Q: What does r2SCAN+U give for Sr₂MnInO₅ [Ima2]?
A: The calculated density is 5.66 g/cm^3 and the energy relative to competing phases is 31 meV/atom.

Q: What does PBEsol give for Li₄Ag₂In [C2/m]?
A: The calculated density is 5.10 g/cm^3 and the D(E_F) is 0.37 per eV per atom.

Task: estimate the PBE result for NbVNi [Cmcm].
Answer: calculated density 7.95 g/cm^3, energy relative to competing phases 27 meV/atom, cohesive energy 5.87 eV/atom and D(E_F) 1.68 per eV per atom

Task: estimate the r2SCAN result for BeSiAsP [I2₁2₁2₁].
Answer: calculated density 3.34 g/cm^3, energy relative to competing phases 8 meV/atom and cohesive energy 4.05 eV/atom

Q: What does r2SCAN give for RhIrO₄ [P4̄2₁m]?
A: The calculated density is 9.47 g/cm^3, the energy relative to competing phases is -3 meV/atom, the cohesive energy is 4.96 eV/atom and the D(E_F) is 0.41 per eV per atom.

Task: estimate the r2SCAN result for Y₃Tl [Pm3̄m].
Answer: calculated density 6.76 g/cm^3, energy relative to competing phases 65 meV/atom, cohesive energy 3.86 eV/atom and D(E_F) 0.68 per eV per atom

Q: What does r2SCAN+rVV10 give for NaOH [Ama2]?
A: The calculated density is 2.39 g/cm^3, the energy relative to competing phases is 22 meV/atom and the cohesive energy is 3.56 eV/atom.
When NaOH (Cmcm) is measured, the density is 2.03 g/cm³ and the cohesive energy is 999.75 kJ/mol (298 K).

Q: What does r2SCAN give for NaCuZrSe₃ [Pnma]?
A: The calculated density is 5.09 g/cm^3, the energy relative to competing phases is -25 meV/atom and the cohesive energy is 4.29 eV/atom.

Q: What does r2SCAN+rVV10 give for Fe2CoOs [Fm-3m]?
A: The calculated density is 12.04 g/cm^3, the energy relative to competing phases is 200 meV/atom, the cohesive energy is 5.78 eV/atom and the D(E_F) is 0.33 per eV per atom.

Task: estimate the r2SCAN+rVV10 result for In(OH)₃ [Cc].
Answer: calculated density 4.60 g/cm^3 and cohesive energy 3.99 eV/atom
In experiments on In(OH)3 (dzhalindite, Im-3), the density is 4.34 g/cm³ (X-ray density from cell).

Task: estimate the r2SCAN result for UFeSi [Pnma].
Answer: calculated density 10.77 g/cm^3, energy relative to competing phases -6 meV/atom, cohesive energy 5.29 eV/atom and D(E_F) 0.74 per eV per atom

Q: What does r2SCAN+U give for Mn2V5O8 [C2/m]?
A: The calculated density is 5.01 g/cm^3 and the energy relative to competing phases is 66 meV/atom.

Task: estimate the r2SCAN+rVV10 result for VS₄ [C2/c].
Answer: calculated density 2.71 g/cm^3, energy relative to competing phases 22 meV/atom and cohesive energy 4.09 eV/atom
As measured, VS4 (patronite, C2/c) has a density of 2.82 g/cm³.

Q: What does r2SCAN+U give for YFe(BO₃)₂ [P3̄1c]?
A: The calculated density is 4.18 g/cm^3 and the energy relative to competing phases is 24 meV/atom.

Q: What does PBE give for Mg2Ir6B [Fm-3m]?
A: The calculated density is 15.71 g/cm^3, the cohesive energy is 6.19 eV/atom and the D(E_F) is 0.79 per eV per atom.

Q: What does r2SCAN+rVV10 give for B2 TlCl?
A: The calculated density is 7.29 g/cm^3, the energy relative to competing phases is -215 meV/atom and the cohesive energy is 3.05 eV/atom.
Experimentally, it has a density of 7004 kg/m³ (303 K) and a cohesive energy of 121.7 kcal/mol.